According to r2SCAN+SOC, Nb3In in Pm-3n, cubic (-1% (110) biaxial strain) has a density of states within about 0.2 eV of the Fermi level of 1.361 states/eV per atom, an energy relative to the unstrained cell of -0.535 meV/atom and a mean in-plane stress, positive in tension of -0.260 GPa.
At the r2SCAN-L level, LaY2NC2 in P-3m1, trigonal (-2% (0001) biaxial strain) shows a density of states within about 0.2 eV of the Fermi level of 1.080 states/eV per atom, an energy relative to the unstrained cell of 11.13 meV/atom and a mean in-plane stress, positive in tension of -5.070 GPa.
At the SCAN level, YAgZnAl2 in I4mm (on the lattice of YCuZnAl2) shows a density of states within about 0.2 eV of the Fermi level of 0.345 states/eV per atom.
At the OFR2 level, WPt2 in Immm, orthorhombic (+2% (001) biaxial strain) shows a density of states within about 0.2 eV of the Fermi level of 0.569 states/eV per atom, a mean Fermi velocity of 5.464 10⁵ m/s, an energy relative to the unstrained cell of 21.96 meV/atom and a mean in-plane stress, positive in tension of 11.45 GPa.
At the r2SCAN meta-GGA level, HfNbSi in Ima2 shows a density of states within about 0.2 eV of the Fermi level of 0.548 states/eV per atom, a Drude plasma energy (mean over directions) of 3.832 eV and a resistivity times mean free path, ρλ (mean over directions) of 14.38 10⁻¹⁶ Ω m².
At the DFT (PBEsol) level, MnRu4Ga3 in R-3m, rhombohedral (remark: not the ground state) shows a density of states within about 0.2 eV of the Fermi level of 0.707 states/eV per atom, a spin polarisation near the Fermi level of 22.15 %, a shear modulus (Hill average) of 111.5 GPa, a Young's modulus (Hill average) of 289.2 GPa, an elastic constant C11 of 402.4 GPa and an elastic constant C12 of 163.6 GPa.
According to GFN1-xTB (tight binding), SiGe4C in P3m1, trigonal has a density of states within about 0.2 eV of the Fermi level of 0.114 states/eV per atom.
At the MS-B86bl level, VRu2Zn in P4/mmm (-0.5% uniaxial strain along [110]) shows a density of states within about 0.2 eV of the Fermi level of 0.672 states/eV per atom, a mean Fermi velocity of 3.567 10⁵ m/s, an energy relative to the unstrained cell of 0.348 meV/atom and a uniaxial stress, positive in tension of -1.626 GPa.
At the DFT-LDA level, YC (yttrium monocarbide) in Cmcm, orthorhombic (constrained to the YB lattice) shows a density of states within about 0.2 eV of the Fermi level of 0.484 states/eV per atom and a mean Fermi velocity of 4.440 10⁵ m/s.
According to DFT (PBEsol), Mg2Cd in C2/c, monoclinic (constrained to the Mg2Rh lattice) has a density of states within about 0.2 eV of the Fermi level of 0.265 states/eV per atom, a Drude plasma energy (mean over directions) of 7.011 eV and a resistivity times mean free path, ρλ (mean over directions) of 11.28 10⁻¹⁶ Ω m².
According to DFT-LDA, Hf2Ag in I4/mmm (on the lattice of Ti2Ag) has a density of states within about 0.2 eV of the Fermi level of 0.648 states/eV per atom and a mean Fermi velocity of 4.376 10⁵ m/s.
According to OFR2, TaRh2Ru in P4/mmm, tetragonal has a density of states within about 0.2 eV of the Fermi level of 0.781 states/eV per atom and a mean Fermi velocity of 4.680 10⁵ m/s.
At the DFT (PBEsol) level, RuAl (ruthenium monoaluminide) in P213, cubic shows a density of states within about 0.2 eV of the Fermi level of 0.757 states/eV per atom.
According to r2SCAN meta-GGA, Tl4As3Bi in P-43m, cubic has a density of states within about 0.2 eV of the Fermi level of 0.101 states/eV per atom.
According to WC, Mn2CoSn in F-43m, cubic (+1% (111) biaxial strain) has a density of states within about 0.2 eV of the Fermi level of 1.306 states/eV per atom and a mean Fermi velocity of 2.125 10⁵ m/s.
At the HSE06 hybrid DFT level, Hf3In2Al in P4/mmm, tetragonal shows a density of states within about 0.2 eV of the Fermi level of 0.525 states/eV per atom.
At the DFT-LDA level, Ba2AuTlO4 in P4/mmm shows a density of states within about 0.2 eV of the Fermi level of 0.043 states/eV per atom.
According to WC, MnFe2 in Cmcm, orthorhombic has a density of states within about 0.2 eV of the Fermi level of 1.171 states/eV per atom.
According to WC, Hf2ZnN in P63/mmc, hexagonal has a density of states within about 0.2 eV of the Fermi level of 0.401 states/eV per atom.
At the PBEsol+SOC level, MoPt2 in Immm, orthorhombic shows a density of states within about 0.2 eV of the Fermi level of 0.635 states/eV per atom and a mean Fermi velocity of 4.857 10⁵ m/s.
According to HISS, LaCu2Ga3 in P6/mmm has a density of states within about 0.2 eV of the Fermi level of 0.228 states/eV per atom.
According to rVV10+SOC, LaMnAs in P4/nmm, tetragonal has a density of states within about 0.2 eV of the Fermi level of 0.635 states/eV per atom, a largest spin moment on one atom of 1.703 μB and a largest orbital moment on one atom, in size of 0.023 μB.
According to HSE12s, V2MoN3 in R32, rhombohedral has a density of states within about 0.2 eV of the Fermi level of 0.288 states/eV per atom, a shear modulus (Hill average) of 296.7 GPa, a Young's modulus (Hill average) of 716.3 GPa, an elastic constant C11 of 772.4 GPa, an elastic constant C12 of 201.9 GPa and an elastic constant C13 of 181.9 GPa.
According to DFT-LDA, Co2Al2Si in P-3m1, trigonal (uniaxial strain ∥ [0001]: +1%) has a density of states within about 0.2 eV of the Fermi level of 0.585 states/eV per atom, an energy relative to the unstrained cell of 0.999 meV/atom and a uniaxial stress, positive in tension of 2.686 GPa.